Simulation summary

- fluorinated w-ZnO(10-10), 11.9 F nm⁻², surface Zn atom (bonded to 2 F and 2 O, and to Cl of the adsorbate; 1.2 Å below the adsorbate-free surface's top heavy atom) beside reacted AlCl3 (split into AlCl2 (on F and O) and Cl (on Zn)), coverage = 0.75/nm2: HSE06 ΔSCF on r2SCAN+rVV10 geometries (remark: its lab check passed, but had no case like this; the surface is metastable, as it has a lower form; its calibration, in a metal, may not carry over; other products may be lower) core-level Zn 2p3/2 binding energy (from the vacuum level of the adsorbate-free surface, calibrated to one measured line) 1028.58 eV